DFT results

Q: What does r2SCAN+rVV10 give for Im-3m Na(100) on Fd-3m Ge(100)?
A: The shortest film–substrate distance is 3.03 Å and the interface dipole potential step ΔV is -1.85 eV.

Task: estimate the r2SCAN+rVV10 result for a film of Co₂MnSi (110) on orthorhombic SrZrO₃ (001).
Answer: shortest film–substrate distance 1.89 Å and interface dipole potential step ΔV 1.52 eV

Task: estimate the r2SCAN+rVV10 result for a film of ZnSb (100) on GaAs (100).
Answer: shortest film–substrate distance 2.39 Å and interface dipole potential step ΔV -0.408 eV

Q: What does r2SCAN+rVV10 give for R-3 ZnSnF6(01-12) on R-3c InF3(01-12)?
A: The shortest film–substrate distance is 1.94 Å and the interface dipole potential step ΔV is -0.0583 eV.

Task: estimate the r2SCAN+rVV10 result for a film of Nb₂C (011) on ScF₃ (100).
Answer: shortest film–substrate distance 2.20 Å and interface dipole potential step ΔV -1.09 eV

Task: estimate the r2SCAN+rVV10 result for a film of Ba₂Nb₅O₉ (001) on InN (11-20).
Answer: shortest film–substrate distance 2.20 Å and interface dipole potential step ΔV -0.997 eV

Task: estimate the r2SCAN+rVV10 result for a film of TaAs₂ (20-1) on K₂Te (110).
Answer: shortest film–substrate distance 2.72 Å and interface dipole potential step ΔV 2.31 eV

Task: estimate the r2SCAN+rVV10 result for a film of Ta₂N (10-10) on ZnO (10-10).
Answer: shortest film–substrate distance 1.98 Å and interface dipole potential step ΔV 0.0301 eV